DFT results

[r2SCAN+rVV10] CsTh2Sb3 (P21/m): mass density = 7.09 g/cc, energy of cohesion = 4.53 eV per atom
[r2SCAN] La3Mg3Ni2Cu (P-62m): mass density = 5.46 g/cc, energy of cohesion = 3.56 eV per atom, N(EF) = 0.702 per eV per atom
[r2SCAN] ScAu2In (Fm-3m): mass density = 12.02 g/cc, formation energy ΔEcp relative to the most competing phases = 17 meV/atom, energy of cohesion = 4.00 eV per atom, N(EF) = 0.43 per eV per atom
[r2SCAN+rVV10] ZnGa2SnN4 (Pmn21): mass density = 6.42 g/cc, formation energy ΔEcp relative to the most competing phases = 9 meV/atom, energy of cohesion = 4.22 eV per atom
[r2SCAN] Sr5NiPt2Zn2 (Cmcm): mass density = 6.01 g/cc, formation energy ΔEcp relative to the most competing phases = 56 meV/atom, energy of cohesion = 3.28 eV per atom, N(EF) = 0.46 per eV per atom
[r2SCAN] Ti2MoReRh2C3 (P63mc): mass density = 9.86 g/cc, formation energy ΔEcp relative to the most competing phases = 100 meV/atom, energy of cohesion = 6.73 eV per atom, N(EF) = 0.47 per eV per atom
[r2SCAN] LaSc(BO3)2 (R-3): mass density = 4.24 g/cc, formation energy ΔEcp relative to the most competing phases = 16 meV/atom, energy of cohesion = 7.03 eV per atom
[r2SCAN+rVV10] Cs9PTe3 (Pm-3m): mass density = 4.00 g/cc, formation energy ΔEcp relative to the most competing phases = 9 meV/atom, energy of cohesion = 2.36 eV per atom
[r2SCAN] ordered Mg0.25Cd0.25Zn0.5BeTe2 (P-4): mass density = 5.15 g/cc, formation energy ΔEcp relative to the most competing phases = 27 meV/atom, energy of cohesion = 2.99 eV per atom
[r2SCAN+rVV10] antiferroelectric Pb2MgWO6: mass density = 9.30 g/cc, formation energy ΔEcp relative to the most competing phases = -17 meV/atom, energy of cohesion = 5.50 eV per atom [measured: Pb2MgWO6 (C2221): density = 9190 kg/m³]
[r2SCAN] Ni34PdPt4AuSnGe38B (Cm): mass density = 8.98 g/cc, formation energy ΔEcp relative to the most competing phases = 34 meV/atom, energy of cohesion = 4.57 eV per atom, N(EF) = 0.29 per eV per atom
[r2SCAN] Ni3Pd4 (C2/m): mass density = 10.73 g/cc, formation energy ΔEcp relative to the most competing phases = 50 meV/atom, energy of cohesion = 4.30 eV per atom, N(EF) = 1.01 per eV per atom
[r2SCAN] Ti4VC2N3 (C2/m): mass density = 5.33 g/cc, formation energy ΔEcp relative to the most competing phases = 43 meV/atom, energy of cohesion = 6.76 eV per atom, N(EF) = 0.35 per eV per atom
[r2SCAN] Zr3Te8O22 (P-1): mass density = 5.11 g/cc, formation energy ΔEcp relative to the most competing phases = 93 meV/atom, energy of cohesion = 4.68 eV per atom
[r2SCAN] V5Si6As4 (Cmm2): mass density = 5.68 g/cc, formation energy ΔEcp relative to the most competing phases = 42 meV/atom, energy of cohesion = 4.61 eV per atom, N(EF) = 0.34 per eV per atom
[r2SCAN] Hf2Zr4Pb3C4 (P-6m2): mass density = 10.04 g/cc, energy of cohesion = 6.52 eV per atom, N(EF) = 0.243 per eV per atom